Computed values

compound & space group & case & method & remark & result \\
\hline
SiGe & P-6m2 & neutral Si-on-Ge antisite (next to 3 Ge and 1 Si), 32-atom cell & PBE & - & computed highest occupied to lowest unoccupied eigenvalue gap 0.194 eV \\
Sn3SiO8 & R-3 & Cl substituting for O (next to 3 Sn), 1 in 16 & revPBE+D3(BJ) & - & computed highest occupied to lowest unoccupied eigenvalue gap 0.000 eV \\
ordered InP0.5Sb0.5 & P-4m2 & - & PBEsol+D3(BJ) & - & computed highest occupied to lowest unoccupied eigenvalue gap 0.000 eV \\
ordered CoGe0.25Si0.75 & R3 & As_{Ge}, 1 out of 4 & PBEsol & - & computed highest occupied to lowest unoccupied eigenvalue gap 0.000 eV \\
ordered AlAs0.5Sb0.5 & P1 & Sb_{Al}^0 (site 4 of 6), 24-atom supercell & PBE & - & computed highest occupied to lowest unoccupied eigenvalue gap 0.000 eV \\
ScAlN2 & R-3m & neutral N vacancy, 28-atom cell & PBEsol & - & computed highest occupied to lowest unoccupied eigenvalue gap 0.000 eV \\
SnSi5Ge6 & P3m1 & - & GFN1-xTB (tight binding) & - & computed highest occupied to lowest unoccupied eigenvalue gap 0.056 eV \\
spinel cobalt(II) chromite & Fd-3m & Vac_{Co}^0, 28-atom supercell & LDA & - & computed highest occupied to lowest unoccupied eigenvalue gap 0.000 eV \\
MgCoGeO4 & Imma & In substituting for Mg, 1 in 4 & PBEsol & - & computed highest occupied to lowest unoccupied eigenvalue gap 0.000 eV \\
As2 Be1 Sn1 & R3m & Al_{Sn}, 1 out of 7 & PBE & - & computed highest occupied to lowest unoccupied eigenvalue gap 0.000 eV \\
ordered Cu2Cd0.5Zn0.5SnS4 & P-42m & Bi_{Sn} (site 2 of 2), 1 out of 4 & PBEsol & - & computed highest occupied to lowest unoccupied eigenvalue gap 0.000 eV \\
Se1 Sn1 Te1 Zn1 & P3m1 & Cu_{Sn} (3-fold site), 1 out of 8 & B3LYP & doubtful: the step to a band edge, which was taken from another method's bands, may not hold here & computed highest occupied to lowest unoccupied eigenvalue gap 0.000 eV \\
Ba1 N2 Na4 & Fddd & O_{N}, 1 out of 8 & PBE & - & computed highest occupied to lowest unoccupied eigenvalue gap 0.000 eV \\
lithium hexafluoroniobate & R-3 & Ru_{Nb}, 1 out of 4 & HSE06@PBE & - & computed highest occupied to lowest unoccupied eigenvalue gap 3.809 eV; total spin moment ms of the cell 3 μ_B; largest on-site spin moment 2.106 μ_B \\
carborundum & R-3m & Ga_{Si}, doped with 12.5% gallium & PBEsol & - & computed highest occupied to lowest unoccupied eigenvalue gap 0.000 eV \\
ordered Sn0.5Ge0.5Sb2Se4 & - & As_{Se} (site 4 of 8) in a sheet, doped with 6.25% arsenic & PBE & - & computed highest occupied to lowest unoccupied eigenvalue gap 0.000 eV \\
cadmium monosulfide & I4/mmm & Ga_{Cd}, 1-in-16 doping, with +3% equibiaxial strain parallel to (001) & WC & - & computed highest occupied to lowest unoccupied eigenvalue gap 0.000 eV \\
Bi7 Sb1 & R3m & Ge_{Bi} (site 2 of 3), doped with 7.14% germanium & PBE & - & computed highest occupied to lowest unoccupied eigenvalue gap 0.000 eV \\
Ga1 In5 N6 & P31m & Sn_{In} (site 2 of 2), 1 out of 15 & r2SCAN & - & computed highest occupied to lowest unoccupied eigenvalue gap 0.000 eV \\
Mo3 S8 Ti1 & P-6m2 & - & r2SCAN & - & computed highest occupied to lowest unoccupied eigenvalue gap 0.000 eV \\
NiCu2 & Fm-3m & Ge substituting for Cu, 1 in 16 & PBE & doubtful: the moment doesn't fit the electron count, so bands are partly filled on this k-mesh & computed highest occupied to lowest unoccupied eigenvalue gap 0.000 eV \\
ordered Ge0.875Si0.125 & R3m & - & LDA & - & computed highest occupied to lowest unoccupied eigenvalue gap 0.000 eV \\
Hf3S4Se2 & P-3m1 & neutral S vacancy (site 2 of 2), 36-atom cell & AM05 & doubtful: the moment doesn't fit the electron count, so bands are partly filled on this k-mesh & computed highest occupied to lowest unoccupied eigenvalue gap 0.000 eV \\
ordered Cd0.5Hg0.5Te & P3m1 & Ga_{Hg}, 1 out of 9 & PBE+D3 & - & computed highest occupied to lowest unoccupied eigenvalue gap 0.000 eV \\
ordered In0.5Al0.5O & P63/mmc & Pt_{In}, 1 out of 8 & PBEsol & - & computed highest occupied to lowest unoccupied eigenvalue gap 0.000 eV \\
C1 Ge5 Si6 & Pmm2 & - & GFN1-xTB (tight binding) & - & computed highest occupied to lowest unoccupied eigenvalue gap 0.000 eV \\
In3 P2 Sb1 & I-4m2 & - & LDA & - & computed highest occupied to lowest unoccupied eigenvalue gap 0.000 eV \\
In3Ga3As4Sb2 & P3m1 & Te substituting for Sb (next to 4 Ga), 1 in 6 & PBEsol & - & computed highest occupied to lowest unoccupied eigenvalue gap 0.000 eV \\
ordered In0.5Ga0.5N & P3m1 & Si_{N} (site 3 of 6), 1 out of 18 & PBEsol & - & computed highest occupied to lowest unoccupied eigenvalue gap 0.000 eV \\
ordered Ge0.25Si0.75O2 & Cmmm & N_{O} (site 3 of 3), doped with 12.5% nitrogen & HSE06@PBE & - & computed highest occupied to lowest unoccupied eigenvalue gap 2.791 eV; total spin moment ms of the cell 1 μ_B; largest on-site spin moment 0.299 μ_B \\
ordered In0.8Ga0.2P0.4As0.6 & Cm & - & PBE & - & computed highest occupied to lowest unoccupied eigenvalue gap 0.000 eV \\
Sn5SiGe6 & P3m1 & As substituting for Ge (site 5 of 6), 5.56% As & HSEsol & doubtful: the moment doesn't fit the electron count, so bands are partly filled on this k-mesh & computed highest occupied to lowest unoccupied eigenvalue gap 0.000 eV; total spin moment ms of the cell 0.504 μ_B; largest on-site spin moment 0.028 μ_B \\